First-principles data

compound & system & theory & remark & result \\
\hline
amorphous MoO3 with 4.1 OH per nm² (a model of molybdenum's native oxide), carrying the product of O-H* + Mo(NMe2)4 → O-Mo(NMe2)3* + HNMe2 & H2 adsorbed, A = 1.46 nm² per cell & r2SCAN+rVV10 & not checked against measurements; includes a rearrangement of the surface; its electronic state is in doubt; one patch of a glass that a learned potential made; the precursor's own reaction is doubtful & energy change on adsorption of the intact molecule (negative if bound) -0.07 eV \\
α-cristobalite SiO2(101) with 4.9 Cl per nm² & reaction MoOCl4 → MoOCl4(Cl)* (in which the surface's Si-Cl bond parts, with what it took from the surface in brackets), 1.63 nm² cell, gas at 10 Pa & transition-state theory on HSE06-D3(BJ)//r2SCAN+rVV10 & r2SCAN+rVV10 missed its lab check on sticking probabilities; the product can fall back, so it assumes a further step that takes 1 s & log10 of the net rate per site in s⁻¹ at 150 °C, ignoring competing reactions -13.6; log10 of the net rate per site in s⁻¹ at 250 °C, ignoring competing reactions -13.5; log10 of the net rate per site in s⁻¹ at 350 °C, ignoring competing reactions -13.5; log10 of the net rate per site in s⁻¹ at 450 °C, ignoring competing reactions -13.5 \\
amorphous Si$_{3}$N$_{4}$ film surface with NH$_{2}$ and NH site densities of 4.3 and 4.3 nm⁻², respectively & reaction [C8H17O3P]H* + Ru(EtCp)2 → [C8H17O3P]Ru(EtCp)* + EtCpH (Ru(EtCp)2 = bis(ethylcyclopentadienyl)ruthenium) at a full inhibitor layer of octylphosphonic acid (bound by OctPO3H2 + NH2* → PC8H18O3* + NH3; 4.3 per nm²), less one molecule per cell,, in-plane cell area 1.16 nm², pressure of the gas 10 Pa & transition-state theory on rev-vdW-DF2//r2SCAN+rVV10 & not checked against measurements; from a constrained structure, not a true saddle; its edge-sharing tetrahedra may be unusually reactive; one patch of a glass that a learned potential made; the reference layer relaxed to a lower form; the slab has a lower form; with estimated vibrations & Arrhenius activation energy at 250 °C, relative to the adsorbed state 1.80 eV; decadic logarithm of the rate coefficient in s⁻¹ for reaction out of the adsorbed state at 250 °C -4.4; log10 of the back-reaction rate constant in s⁻¹ at 250 °C 11.2; log10(r$_{fwd}$ / s⁻¹) per site at 250 °C, reverse reaction neglected -14.3 \\
NiSi(010) without adsorbates, in the Pnma convention that takes b as the shortest axis & reaction Ru(tmm)(CO)3 → Ru(tmm)(CO)2* + CO* (Ru(tmm)(CO)3 = tricarbonyl(trimethylenemethane)ruthenium) at a full inhibitor layer of butanethiol (bound by BuSH → C4H9S* + H*; 4.4 per nm²), less one molecule per cell,, A = 1.13 nm² per cell & r2SCAN+rVV10 & the reference layer relaxed to a lower form; the slab has a lower form & atoms-in-molecules (AIM) charge of the reacting Si atom at the transition state 0.87 e; atoms-in-molecules (AIM) charge of the reacting Ru atom at the transition state 0.81 e; atoms-in-molecules (AIM) charge of the reacting C atom at the transition state 0.47 e \\